DFT results

* AlCu5 (Cmmm, no. 65), keeping the Ni5Al lattice: r²SCAN lowest optical phonon at the zone centre (negative if imaginary) 183.9 cm⁻¹
* MoP (P-6m2), +2% biaxial strain in the (11-20) plane: GGA-PBEsol lowest optical phonon at the zone centre (negative if imaginary) 387.4 cm⁻¹, electron-phonon coupling constant λ 0.288, electrons' mean free path at 300 K 10.06 nm
* As3GaP4Sb6 (R3m, no. 160), keeping the In6GaP4As3 lattice: GGA-PBEsol lowest optical phonon at the zone centre (negative if imaginary) -55.57 cm⁻¹
* Cd3Mg3O8Zn2 (P4mm, no. 99): MACE-MPA-0 (machine-learned potential) lowest optical phonon at the zone centre (negative if imaginary) 46.91 cm⁻¹
* Cd2Be3STe4 (R3m): r²SCAN lowest optical phonon at the zone centre (negative if imaginary) 29.89 cm⁻¹
* Al7P4Sb3 (R3m, no. 160): r²SCAN lowest optical phonon at the zone centre (negative if imaginary) 37.46 cm⁻¹
* GeMg4Sb8Sn3 (P1, no. 1): GGA-PBEsol lowest optical phonon at the zone centre (negative if imaginary) 28.28 cm⁻¹
* K2Se4TlV (I-42m, no. 121), uniaxial strain ε = -2% along [001]: PET-OMat-S+D3(BJ) (machine-learned potential) lowest optical phonon at the zone centre (negative if imaginary) 39.67 cm⁻¹
* GaIn2N5Sc2 (R-3m, no. 166): MACE-MPA-0 (machine-learned potential) lowest optical phonon at the zone centre (negative if imaginary) 65.05 cm⁻¹
* Ge2Mo3SiTi3 (P-62m, no. 189), uniaxial strain ε = +2% along [0001]: HSE lowest optical phonon at the zone centre (negative if imaginary) 104.7 cm⁻¹
* IrN2RhSr2 (Pmmm, no. 47): HSE lowest optical phonon at the zone centre (negative if imaginary) 68.71 cm⁻¹
* cubic antiperovskite InMn3N: GGA-PBEsol lowest optical phonon at the zone centre (negative if imaginary) 152.2 cm⁻¹
* AlLu2Si2 (Immm, no. 71): GGA-PBEsol lowest optical phonon at the zone centre (negative if imaginary) 99.30 cm⁻¹
* AlCoCuTi (Pmmm, no. 47): PET-OMat-S (machine-learned potential) lowest optical phonon at the zone centre (negative if imaginary) 94.55 cm⁻¹
* cuprite dicopper oxide: r²SCAN lowest optical phonon at the zone centre (negative if imaginary) 72.06 cm⁻¹
* AgNi5 (Pmmm), on the lattice of AgCu5: EAM (force field) lowest optical phonon at the zone centre (negative if imaginary) 73.59 cm⁻¹
* In4NP3 (R3m), +3% biaxial strain in the (0001) plane: GGA-PBEsol lowest optical phonon at the zone centre (negative if imaginary) 41.27 cm⁻¹
* AuTi3Zn2 (P4mm, no. 99): r²SCAN lowest optical phonon at the zone centre (negative if imaginary) 91.39 cm⁻¹
* ZrNb2N (P4/nmm): PET-OMAD-S (machine-learned potential) lowest optical phonon at the zone centre (negative if imaginary) 73.10 cm⁻¹
* Sc4AsSb2Bi (P2/m), -1.2% biaxial strain in the (001) plane: r²SCAN lowest optical phonon at the zone centre (negative if imaginary) 73.08 cm⁻¹
* LaMoO6Ra2 (Fm-3m, no. 225), under biaxial strain of -1% in the (001) plane: PET-MAD-S 1.6 (machine-learned potential) lowest optical phonon at the zone centre (negative if imaginary) -40.21 cm⁻¹
* In2ZnGeN4 (I-4): r²SCAN lowest optical phonon at the zone centre (negative if imaginary) 135.8 cm⁻¹
* Zr2TiPt3GeSi2 (Imm2): GGA-PBEsol lowest optical phonon at the zone centre (negative if imaginary) 93.98 cm⁻¹, mean electronic relative permittivity 17.30, long-wavelength refractive index (mean over directions) 4.160
* InGa2BSb4 (R3m): MACE-MPA-0 (machine-learned potential) lowest optical phonon at the zone centre (negative if imaginary) 30.78 cm⁻¹